Calculated properties

When bismuth incorporated on the tellurium sublattice (next to 2 Ba and 2 La) in Ba1 La2 Te4 (Cmcm, No. 63) (1 in every 16 substituted) is calculated with optB86b-vdW (remark: doubtful: it includes the strain energy of another functional's geometry), the ΔE_sub is 2.47 eV.
When Co1 Ge1 Ti1 (P6₃mc, No. 186) is calculated with HSE (remark: doubtful: it includes the strain energy of another functional's geometry), the ΔE_f is -0.40 eV atom⁻¹.
We ran optPBE-vdW on Ni4 Zn1 (101) (I4/m, No. 87) (8.9 Å thick layer) and found that its density of states N(E) averaged over approximately E_F ± 0.2 eV is 1.406 states/eV per atom, its spin polarization P close to the Fermi level is -62.01 % and its max. atomic spin moment m_s is 0.525 μB.
When TaNb2Mo3 (Cmmm) is calculated with r²SCAN, the cell length a is 3.216 Å, the cell parameter along the b axis is 4.636 Å, the c is 13.42 Å, the ρ_calc is 10.87 g/cm^3, the mean nearest-neighbour distance is 2.752 Å and the minimum nearest-neighbour distance is 2.748 Å.
When C4 Ta2 W1 Zr1 (P1̄, No. 2) is calculated with r²SCAN+rVV10, the computed bandgap energy is 0.00 eV.
We ran WC on Ag3 Au1 Pd4 V4 (C2, No. 5) (remark: doubtful: it includes the strain energy of another functional's geometry) and found that its formation energy referenced to the C2/c phases of VPdAu and VPdAg is -3.424 meV/atom.
We ran BEEF-vdW on TaW3Se5Te3 (Pm) and found that its density of states N(E) averaged over approximately E_F ± 0.4 eV is 0.316 states/eV per atom.
When γ-cesium lead chloride is calculated with HSE, the computed widest band gap in the vicinity of the Fermi level is 3.249 eV and the computed energy separation between the highest filled and lowest empty states is 3.249 eV.
We ran r²SCAN+rVV10 on a neutral Ni-on-Ag antisite in Co4Ni3Ag (P2/m) (32-atom cell, from the pure elements) and found that its E_form is -1.24 eV.
We ran r²SCAN on Cu1 Nb5 Pt4 (110) (P4/mmm, No. 123) (3.9 Å thick layer) and found that its surface energy is 2.34 J m⁻².
We ran HSE on phosphorus incorporated on the sulfur sublattice (next to 1 Ga, 1 Mg and 2 Sc) in Ga1 Mg1 S4 Sc1 (Imma, No. 74) (1 in every 16 substituted) and found that its cell length a is 7.357 Å, its cell parameter along the b axis is 7.392 Å, its c is 10.44 Å, its average distance from the dopant site to its 4 nearest neighbors is 2.607 Å and its ΔV_atom/V_atom is 0.749 %.
We ran GGA-PBEsol on zirconium incorporated on the titanium sublattice in Heusler TiCu₂Al (1 in every 8 substituted) and found that its ΔE_sub is -0.14 eV.